First-principles data

We ran LDA on suredaite (PbSnS3) and found that its calculated E_g is 0.68 eV. In experiments on PbSnS3 (Pnma), the band gap is 1.05 eV (orthorhombic). When Mn4FePtNi4(110) (P4/m) (9.4 Å thick film) is calculated with HSE06, the calculated E_g is 0.00 eV. We ran HSE06 on Ni5Si(010) (Cmmm) (10.2 Å thick film) and found that its calculated E_g is 0.00 eV. We ran r²SCAN+SOC on Cs2KRhCl6 (Fm-3m) and found that its calculated E_g is 2.01 eV. When Zr6AlAs2(10-10) (P-62m) (19.0 Å thick film) is calculated with PBEsol, the calculated E_g is 0.00 eV. When HfPt2Cu(100) (I4/mmm) (4.0 Å thick film) is calculated with HSE06, the calculated E_g is 0.00 eV. We ran LDA on NpAs2 (P4/nmm) and found that its calculated E_g is 0.00 eV. When the (100) surface of SrLaGaO4 (I4mm) (9.6 Å film) is calculated with HSE12, the calculated E_g is 4.32 eV.